Q: What does optB88-vdW//rev-vdW-DF2 give for the decomposition of surface-bound CH2CHCCH to surface-bound CHCHCCH and hydrogen adatom on Ir(100) (remark: the same calculation in rev-vdW-DF2 missed its lab check)?
A: The intrinsic activation energy of the surface step, from the adsorbed reactant is 0.38 eV and the apparent activation barrier, referenced to the gas-phase reactant is -3.91 eV.

Task: estimate the ωB97X-D3(BJ) result for the SiH2Cl2 + CH3CH2OH → SiH2ClOCH2CH3 + HCl protolysis transition state in the gas phase (via the spin-singlet route).
Answer: d(H–Cl) of the forming bond 1.72 angstrom and BO_Mayer(H–Cl) of the forming bond 0.38

Q: What does RPBE ΔSCF on r2SCAN+rVV10 geometries give for a Hf atom (in C12H33HfN4, which has no bond to the surface; bonded to 4 N) of reacted Hf(NEtMe)4 (turned into C12H33HfN4 (with H from the slab, with no bond to the surface)) on Ru(0001) with 1 ML of H in fcc sites (adsorption density 0.63 nm⁻²) (remark: not checked against measurements; other products may be lower; a charge-transfer final state, so the main line may lie higher; less sure for a transition metal in a compound)?
A: The core-level Hf 4f7/2 binding-energy shift (relative to Hf bonded to 4 N in gaseous Hf(NEtMe)4, after adding the adsorbate-free surface's work function) is 1.01 eV.

Task: estimate the PBEsol result for randomly distributed substitutional Co on Ni sites in NiSi2 (nickel disilicide) in Fm-3m (9% of Ni sites, equivalent to 2.9 per 100 total lattice sites).
Answer: density 4.90 g/cm³ and volume change relative to the perfect crystal with the same number of lattice sites (uncertainty at least 0.5 percentage points) -0.6 %